formula  space group  method  wavelength of the dip in reflectivity [nm]  R at the reflectance dip [%]
Zn2In2F7  No. 12  DFT-r2SCAN  610  8
HfTiPd4Al2  No. 187  DFT-r2SCAN  480  42
InSn2Te3  No. 71  r2SCAN+rVV10  460  61
Hf4AgAu  P4/mmm  DFT-r2SCAN  580  48
LaIr4In6  No. 121  DFT-r2SCAN  430  39
Y2ScRhGa3Ge2  No. 38  DFT-r2SCAN  390  49
Zn7In  No. 225  DFT-r2SCAN  490  76
SrIrAl5  No. 123  DFT-r2SCAN  480  48
YAuSi  No. 187  DFT-r2SCAN  470  23
NbO2  No. 2  DFT-r2SCAN  400  13
AlB2-type DyGa2  -  DFT-r2SCAN  440  43
Sc2AgAu  P4/mmm  DFT-r2SCAN  520  27